{"compound": "monoclinic HfO2(-111) hydroxylated to 2.3 bridged and 2.3 terminal OH groups/nm²", "system": "intact adsorbed Ta(NMe2)5, at a coverage of 0.76/nm²", "method": "r2SCAN on r2SCAN+rVV10 geometries", "remark": "at best metastable, as a reacted form is lower", "E_vac(with adsorbate) − E_vac(without adsorbate) [eV]": -0.37}
{"compound": "Rh", "space_group": "Fm-3m", "system": "free-standing 0.4 nm thick (110) film, 3 atomic layers, 300 K, current along [001]", "method": "PBEsol on rescaled r2SCAN geometries", "remark": "not checked against measurements; functionals differ widely on its moments", "Sharvin conductance per unit width [G₀/nm]": 7.72, "G_ballistic/A [×10¹⁵ S/m²]": 1.49, "Sharvin conductance per unit area relative to the bulk value": 0.623, "fraction of bulk conductivity at the same constant scattering time": 0.321, "G↑/(G↑ + G↓) in the ballistic limit (↑ = majority spin) [%]": 55}
{"compound": "ZnO in the flat-layer P6_3/mmc-type hexagonal structure (planarity imposed), 4.17% of cation sites occupied by Be", "system": "0 GPa, Zn46Be2O48 quasirandom supercell, single configuration", "method": "r2SCAN", "remark": "not checked against measurements", "a lattice parameter [Å]": 3.380, "cell length c [Å]": 4.513}
{"compound": "pristine Ru(0001)", "system": "dicarbonyl(cyclopentadienyl)cobalt adsorbed on a full inhibitor layer of bis(dimethylamino)dimethylsilane (bound by SiMe2(NMe2)2 → SiC6H17N2* + ½ H2; 1.9 per nm²), A = 1.57 nm², P = 10 Pa", "method": "transition-state theory on optB88-vdW//r2SCAN+rVV10", "remark": "not checked against measurements; it binds more strongly between the inhibitors; with estimated vibrations", "log10 θ_eq of the intact molecule at 250 °C, neglecting reactions": -7.7}
{"compound": "α-Al2O3", "space_group": "No. 167", "system": "complex of a hydrogen interstitial and substitutional silicon on the aluminum site, charge +1, spin 1/2, about C1 symmetry, nucleus: O with 1 Si at 1.84 Å, 3 Al at 1.91 to 2.01 Å and 1 H at 2.06 Å, 2.06 Å from the atom with the most spin", "method": "HSE06", "remark": "this charge is never the stable one; the sign means little, as η is near 1", "¹⁷O C_Q [MHz]": 2.97, "EFG asymmetry parameter η": 0.92}
{"compound": "Al(Me-amd)(C2H5) on RhAl(110), mixed Al/Rh termination", "system": "Me-amd: N,N'-dimethylacetamidinate", "method": "rev-vdW-DF2", "longest C-N bond length in the adsorbate [Å]": 1.47}
{"compound": "diffusion of Cr along the boundary of a Σ7 (321)[-111] symmetric tilt bicrystal of fcc Au", "method": "r2SCAN", "remark": "this method missed its lab check", "E_m of the Cr–vacancy complex on Au sites, ∥ [-111] [eV]": 0.51}
{"compound": "gaseous MoCl3(NEtMe)⁻", "system": "quartet, anion of: trichloro(ethylmethylamido)molybdenum", "method": "ωB97X-D3(BJ)", "highest Hirshfeld spin population among the chlorine atoms": 0.14, "Hirshfeld fragment spin of the N-ethyl-N-methylamido moiety": 0.10}
{"compound": "vacancy-compensated Ba-doped ZrO2 (monoclinic, P21/c) with 3.12% Ba on cation sites and 1.56% vacancies on O sites", "system": "0 GPa, Zr31BaO63 quasirandom supercell, single configuration", "method": "r2SCAN+rVV10", "remark": "not checked against measurements", "energy relative to the polar orthorhombic Pca2_1 phase [meV per formula unit]": -20.3}
{"compound": "low-density non-crystalline InGaZnO4 (mass density 5.53 g/cm³)", "system": "Ga atom (neighbours O at 1.82, 1.83 and 1.85 Å; H at 1.63 Å; nearest metal Zn at 3.10 Å; 1.63 Å from the defect) at an O vacancy holding one H (charge +1; as H on metal; the missing O was bonded to 1 Ga and 2 Zn; nearest metals Zn at 2.1 Å, Ga at 2.2 Å, Zn at 2.5 Å, Zn at 3.3 Å and Ga at 3.8 Å)", "method": "r2SCAN ΔSCF", "remark": "not checked against measurements; a learned potential made the glass; includes a lasting rearrangement of the glass; without the cell's charged background, about 0.2 eV higher per unit of positive charge", "Ga 2p BE shift vs. mean Ga BE of the defect-free film [eV]": -0.35}
{"compound": "a shorted capacitor of polar (Pca21) HfO2 (001) between Ru(0001) electrodes", "system": "8 cation planes thick, hcp Ru strained to fit the film, abrupt single-domain model, polarization counted from cubic fluorite", "method": "HSE06 band edges on the r2SCAN+rVV10 line-up", "remark": "this method missed its lab check; the electrode is strained by up to 6.4%", "n-type SBH (polarization away from the interface) [eV]": 2.91, "electron barrier height for polarization directed toward the interface [eV]": 3.13, "depth of the valence-band maximum below the electrode Fermi level (P away from the interface) [eV]": 3.26, "hole barrier Φ_h at the interface with positive bound polarization charge [eV]": 3.04}
{"compound": "NH2 on CH2CHCH2-precovered Mo(110) (2.7 CH2CHCH2/nm²)", "system": "surface cell area 1.12 nm²", "method": "optB88-vdW//rev-vdW-DF2", "remark": "the same calculation in rev-vdW-DF2 missed its lab check on clean surfaces", "E_form using NH3 gas and H2 gas as references [eV]": -1.15, "weakening of adsorption relative to the clean surface (positive if weaker) [eV]": 0.12}
{"compound": "SiO2 (amorphous, ordinary density, from bond switching)", "system": "one CH4 molecule, site of lowest insertion energy in one supercell, nearest atom of the unperturbed glass 2.83 Å from its center, tightest contact H–O 2.39 Å, thermal motion neglected", "method": "r2SCAN+rVV10", "remark": "the glass is a bond-switching model", "harmonic vibrational frequency of the guest's highest mode with the glass atoms frozen [1/cm]": 3190, "2nd highest harmonic normal-mode frequency of the gas species with the glass network fixed [1/cm]": 3140, "3rd highest harmonic frequency of the guest (host atoms fixed) [1/cm]": 3130, "4th highest harmonic frequency of the guest (host atoms fixed) [1/cm]": 3020, "5th highest harmonic frequency of the guest (host atoms fixed) [1/cm]": 1560, "6th highest harmonic frequency of the guest (host atoms fixed) [1/cm]": 1540}
{"compound": "β-Si3N4(0001) surface terminated with 6.0 NH2 and 6.0 NH per nm²", "system": "band of the antisymmetric N-H stretch of hydrogen-bonded NH2 bonded to Hf and Si (one mode per cell) at the reacting site before the step N-HfCl3* + NH3 → N-HfCl2(NH2)* + HCl (earlier: HfCl4 binds at N-H and loses Cl as HCl), cell area 1.5 nm²", "method": "PBEsol", "remark": "not checked against measurements", "IR intensity per cell with the field normal to the surface [km/mol]": 43}
{"compound": "amorphous multicomponent oxide with In, Ga and Zn cations in a mole ratio of 1:4:1", "system": "O atom (bonded to 1 In, 1 Ga and 1 Zn; 3.74 Å from the defect) at interstitial H (charge -1; as H on metal; nearest metals Ga at 1.6 Å, Ga at 1.7 Å, Ga at 2.9 Å, Ga at 3.1 Å and Ga at 3.2 Å)", "method": "HSE06 on r2SCAN geometries", "remark": "such values missed their lab check; a learned potential made the glass; usually not the lowest form at this charge; the sign means little, as η is near 1", "¹⁷O C_Q [MHz]": 5.17}
{"compound": "gaseous AlHEt2", "system": "name: diethylhydridoaluminium", "method": "ωB97M-V without VV10//ωB97X-D3(BJ)", "permanent dipole moment (PDM) [D]": 0.67}
{"compound": "O loss from adsorbed MoO(NH3) to give Mo(NH3)* and O* on β-Mo2N(001) with Mo/N termination", "method": "harmonic transition-state theory on rev-vdW-DF2", "remark": "this method missed its lab check on barriers", "log10 of the forward rate constant in s⁻¹ at 200 °C": 0.7, "log10 of the forward rate constant in s⁻¹ at 300 °C": 3.0, "log10 of the forward rate constant in s⁻¹ at 400 °C": 4.5, "300 °C reverse rate constant per site at unit coverages, log10(k/s⁻¹)": 8.8}
{"compound": "SiH2I adsorbed on Si-terminated tetragonal MoSi2(112) precovered with 12.1 O per nm²", "system": "1.24 nm² cell", "method": "rev-vdW-DF2", "remark": "this method missed its lab check on clean surfaces; the surface itself rearranges; the layer has a lower arrangement that the search missed; may include a further rebuilding of the surface", "formation energy (gas-phase references: SiH4, HI, H2) [eV]": -1.19, "weakening of adsorption relative to the clean surface (positive if weaker) [eV]": 0.52}
{"compound": "gaseous NiCl2(NHMe2)", "method": "ωB97M(2)//PBE0-D3(BJ)", "E_BS − E_T (broken-symmetry singlet vs triplet) [kJ mol⁻¹]": 20.4}
{"compound": "bare TiN(100)", "system": "reaction C2H3O2* → CH3* + CO2 at a full inhibitor layer of acetic acid (bound by AcOH → C2H3O2* + ½ H2; 5.6 per nm²), 1.78 nm² cell", "method": "r2SCAN+rVV10", "remark": "this method missed its lab check on layers' densities and losses", "ΔE_r (products adsorbed on the surface) [eV]": 2.22, "ΔE_rxn to the separated products [eV]": 2.84, "E_des of the gaseous product [eV]": 0.62}
{"compound": "gas-phase GeCl3 fragmenting into GeCl2 and atomic chlorine", "method": "CCSD(T)//ωB97X-D3(BJ)", "remark": "not checked against measurements", "energy required to break the bond at T = 0 K [eV]": 1.88}
{"compound": "tetragonal (P42/nmc) HfO2 with uncompensated O vacancies on 3.12% of the O sites", "system": "fully relaxed Hf32O62 supercell", "method": "PBEsol", "remark": "the same calculation in r2SCAN+rVV10 missed its lab check; functionals disagree widely", "mean static relative permittivity at constant strain": 80.2, "minimum principal static dielectric constant (clamped, constant strain)": 18.6, "intermediate principal static dielectric constant (strain-clamped)": 107.0, "greatest principal value of the static relative permittivity tensor at zero strain change": 115.1}
{"compound": "pristine W(110)", "system": "reaction Mo(PhEt)2 → C16H19Mo* + H* (by C-H scission; Mo(PhEt)2 = bis(ethylbenzene)molybdenum) at a full inhibitor layer of butanal (bound by butanal → C4H7O* + ½ H2; 4.0 per nm²), 1.48 nm² supercell", "method": "optB88-vdW//r2SCAN+rVV10", "remark": "not checked against measurements", "transition-state level, with the zero of energy at the separated reactants [eV]": 1.34, "activation barrier relative to the adsorbed state [eV]": 2.36, "change in transition-state energy due to the inhibitor (inhibited − uninhibited, most favorable site on each) [eV]": 4.23, "energy change of reaction from isolated reactants to adsorbed products [eV]": 0.47}
{"compound": "Ca2MgPt2", "space_group": "Immm", "system": "(110) top surface, current in that plane and perpendicular to [1-11], single crystal with fully diffuse surfaces", "method": "r2SCAN + a Boltzmann size-effect model", "remark": "not checked against measurements; its bulk resistivity comes from a calculation that missed its lab check", "resistivity of a 5 nm wide square wire at 295 K [μΩ-cm]": 47.2, "resistivity of a 10 nm wide square wire at 295 K [μΩ-cm]": 28.6, "resistivity of a 20 nm wide square wire at 295 K [μΩ-cm]": 19.1}